First-principles data

## (110)-oriented CuSr<sub>2</sub>N<sub>2</sub> surface in I4/mmm, no. 139
r2SCAN+rVV10 results
surface energy: 0.8 J/m2

## (110)-oriented orthorhombic MoCaO<sub>3</sub> surface
r2SCAN+U+rVV10 results
surface energy: 1.5 J/m2

## (01-15)-oriented Pd<sub>4</sub>Mg<sub>3</sub>Sb surface in R-3m, no. 166
r2SCAN+rVV10 results
surface energy: 1.3 J/m2

## (11-20)-oriented PtCa<sub>4</sub>O<sub>6</sub> surface in R-3c, no. 167
r2SCAN results
surface energy: 1.0 J/m2

## (131)-oriented CdY<sub>4</sub>S<sub>2</sub> surface in Cmcm, no. 63
PBEsol results
surface energy: 1.1 J/m2

## Ba24Sr11ZrO36 in Pmmm, (100) surface
r2SCAN results
surface energy: 0.4 J/m2

## IrB3 in P63/mmc, (10-10) surface
r2SCAN results
surface energy: 1.6 J/m2

## (001)-oriented CoY<sub>6</sub>Te<sub>2</sub> surface in Amm2, no. 38
r2SCAN results
surface energy: 0.8 J/m2

## (111)-oriented alpha-Zr<sub>5</sub>Si<sub>4</sub> surface
r2SCAN results
surface energy: 2.0 J/m2

## (02-21)-oriented bismuth diselenide surface in R-3m, no. 166
r2SCAN+D4 results
remark: perhaps lowered by a distortion
surface energy: 0.2 J/m2

## (30-1)-oriented Mg<sub>2</sub>Ge<sub>2</sub>As<sub>3</sub>P surface in C2, no. 5
r2SCAN results
surface energy: 0.7 J/m2

## Nb36MnSi23 in Pmm2, (110) surface
r2SCAN results
surface energy: 2.2 J/m2

## (105)-oriented Ag<sub>3</sub>Zr<sub>2</sub> surface in P4/nmm, no. 129
r2SCAN+rVV10 results
surface energy: 1.8 J/m2

## (111)-oriented NiTi<sub>2</sub> surface in Fd-3m, no. 227
r2SCAN results
surface energy: 2.1 J/m2

## (110)-oriented chalcopyrite zinc tin arsenide surface
r2SCAN+rVV10 results
surface energy: 0.8 J/m2

## (20-21)-oriented Zr<sub>2</sub>SiN surface in P6<sub>3</sub>/mmc, no. 194
r2SCAN results
surface energy: 1.6 J/m2

## (110)-oriented GaMg<sub>2</sub>CuS<sub>4</sub> surface in Pmn2<sub>1</sub>, no. 31
r2SCAN+rVV10 results
surface energy: 0.6 J/m2

## CsTe2O6 in R-3m, (01-15) surface
r2SCAN results
remark: may be polar
surface energy: 0.7 J/m2

## (01-18)-oriented Ta<sub>2</sub>ZrC<sub>2</sub> surface in R-3m, no. 166
r2SCAN+rVV10 results
surface energy: 2.9 J/m2

## (310)-oriented AgNi<sub>2</sub>Zr<sub>2</sub> surface in P4/mbm, no. 127, ISPIN = 1
r2SCAN results
surface energy: 1.9 J/m2

## Co2PdNb4Se12 in C2/m, (40-1) surface, no spin
r2SCAN+rVV10 results
surface energy: 0.3 J/m2

## (110)-oriented Pd<sub>2</sub>Mo surface in Immm, no. 71
r2SCAN results
surface energy: 1.9 J/m2

## Zr3Nb2Ge3 in P63/mcm, (0001) surface
r2SCAN results
surface energy: 2.0 J/m2

## (001)-oriented Ru<sub>9</sub>CoTc<sub>3</sub> surface in Pm, no. 6
r2SCAN results
surface energy: 2.7 J/m2